First-principles data

## 4H-SiC [P63mc], interstitial C next to interstitial O, 4H polytype, charge 0, on the C site with 4 Si at 1.88 to 1.90 Å
r2SCAN results
remark: such values missed their lab check
initial-state ΔBE(C 1s) vs. defect-free crystal (single atom at r = 3.3 Å from defect center): 0.10 eV
initial-state ΔBE(C 1s) vs. defect-free crystal (single atom at r = 3.4 Å from defect center): 0.28 eV
initial-state ΔBE(C 1s) vs. defect-free crystal (single atom at r = 3.7 Å from defect center): 0.20 eV
initial-state ΔBE(C 1s) vs. defect-free crystal (single atom at r = 4.9 Å from defect center): -0.47 eV